DFT results

r2SCAN+rVV10 run on PdMo(NH3)4O4 (space group I41/amd) finished: formation energy per atom = -0.80 eV atom⁻¹
r2SCAN meta-GGA run on NaCr(SeO4)2 (space group C2/m) finished: formation energy per atom = -1.27 eV atom⁻¹